Calculations on LaRh2GeP (I4mm) with HSE06 yield a mean density of states in a window of roughly ±0.2 eV centred on EF of 0.390 states/eV per atom. With LDA+SOC, we obtain for Mo3Ag (Pm-3n) a mean density of states in a window of roughly ±0.2 eV centred on EF of 0.725 states/eV per atom. Calculations on Sr3MgO (Pm-3m) with MS0 yield a mean density of states in a window of roughly ±0.2 eV centred on EF of 0.612 states/eV per atom. With vdW-DF-cx, we obtain for Co4Ti3Mn (Im-3m) a mean density of states in a window of roughly ±0.2 eV centred on EF of 0.929 states/eV per atom, a spin polarization near the Fermi level of 1.60 % and a max. atomic spin moment ms of 3.012 Bohr magnetons. Calculations on MoV (Pm-3m) with optB88-vdW+SOC yield a mean density of states in a window of roughly ±0.2 eV centred on EF of 0.664 states/eV per atom. With HSE06, we obtain for CaCuF6 (R-3) (-1.6% biaxial strain in the (0001) plane) (remark: doubtful: the average over energy may be far from the value at the Fermi level itself, and can even change the other way) a mean density of states in a window of roughly ±0.2 eV centred on EF of 0.588 states/eV per atom. Calculations on 1T-TaSe2 (+1.6% uniaxial strain along [11-20]) with rev-vdW-DF2 yield a mean density of states in a window of roughly ±0.2 eV centred on EF of 0.536 states/eV per atom, a Fermi-surface average of vF of 5.119 10⁵ m/s, a strain-induced change in total energy of 2.089 meV atom⁻¹ and a longitudinal stress in uniaxial tension (+) or compression (−) of 1.949 GPa. With HISS, we obtain for YCo2SiAs (I4mm) (on the lattice of YCo2SiP) a mean density of states in a window of roughly ±0.2 eV centred on EF of 0.258 states/eV per atom, a spin polarization near the Fermi level of 4.30 % and a max. atomic spin moment ms of 0.925 Bohr magnetons. Calculations on HgScAu2Si2 (P-6m2) (+3% biaxial strain in the (0001) plane) with HSE06 yield a mean density of states in a window of roughly ±0.2 eV centred on EF of 0.264 states/eV per atom, a strain-induced change in total energy of 18.14 meV atom⁻¹ and a half-trace of the in-plane stress tensor (compression negative) of 4.718 GPa. Calculations on YNi2Si2 (I4/mmm) with rev-vdW-DF2 yield a mean density of states in a window of roughly ±0.2 eV centred on EF of 0.615 states/eV per atom. Calculations on LiAg3 (Pm-3m) (on the lattice of PtAg3) with rVV10 (remark: doubtful) yield a mean density of states in a window of roughly ±0.2 eV centred on EF of 0.341 states/eV per atom and a Fermi-surface average of vF of 9.585 10⁵ m/s. With HSE06, we obtain for HfNb4 (R-3m) a mean density of states in a window of roughly ±0.2 eV centred on EF of 1.132 states/eV per atom. Calculations on Sn5S2Se2Te (R3m) (on the lattice of Ge5S2Se2Te) with revTPSS yield a mean density of states in a window of roughly ±0.2 eV centred on EF of 0.184 states/eV per atom. With r2SCAN, we obtain for L21 YPd2Sn (at 5 GPa) a mean density of states in a window of roughly ±0.2 eV centred on EF of 0.469 states/eV per atom, a Fermi-surface average of vF of 5.392 10⁵ m/s, a direction-averaged Drude plasma frequency of 4.535 eV and a ρ × λ (directional average) of 14.27 10⁻¹⁶ Ω m². Calculations on Pt2CuGa (Pmmm) with PBEsol yield a mean density of states in a window of roughly ±0.2 eV centred on EF of 0.256 states/eV per atom, a Fermi-surface average of vF of 8.482 10⁵ m/s, a VRH shear modulus G of 65.33 GPa, a Hill-averaged Young's modulus of 178.3 GPa, a direction-averaged Drude plasma frequency of 6.514 eV and a ρ × λ (directional average) of 11.23 10⁻¹⁶ Ω m². Calculations on Pt3In2Te2 (R-3m) with vdW-DF3-opt1 yield a mean density of states in a window of roughly ±0.2 eV centred on EF of 0.395 states/eV per atom. Calculations on NbTe2 (R3m) with r2SCAN+rVV10 yield a mean density of states in a window of roughly ±0.2 eV centred on EF of 0.925 states/eV per atom and a Fermi-surface average of vF of 2.616 10⁵ m/s. With r2SCAN, we obtain for NbRuMo4 (Cmm2) a mean density of states in a window of roughly ±0.2 eV centred on EF of 0.710 states/eV per atom, a spin polarization near the Fermi level of -3.68 % and a max. atomic spin moment ms of 1.020 Bohr magnetons. Calculations on Sc2NiZn (P4/mmm) with MS0 yield a mean density of states in a window of roughly ±0.2 eV centred on EF of 0.591 states/eV per atom. With optPBE-vdW, we obtain for MoPd3 (Pmmn) a mean density of states in a window of roughly ±0.2 eV centred on EF of 0.786 states/eV per atom. With PBEsol, we obtain for Ti3In (Pm-3n) a mean density of states in a window of roughly ±0.2 eV centred on EF of 1.288 states/eV per atom, a VRH shear modulus G of 56.37 GPa, a Hill-averaged Young's modulus of 145.9 GPa, an elastic stiffness c11 of 216.0 GPa, an elastic stiffness c12 of 68.91 GPa and an elastic stiffness c44 of 47.13 GPa. With MS2, we obtain for AgCu7 (Fm-3m) a mean density of states in a window of roughly ±0.2 eV centred on EF of 0.315 states/eV per atom. With r2SCAN, we obtain for Ca2PtGaO6 (R-3) (at 16 GPa) a mean density of states in a window of roughly ±0.2 eV centred on EF of 0.486 states/eV per atom. With r2SCAN+SOC, we obtain for CaAuAgIn (F-43m) a mean density of states in a window of roughly ±0.2 eV centred on EF of 0.388 states/eV per atom and a Fermi-surface average of vF of 8.687 10⁵ m/s.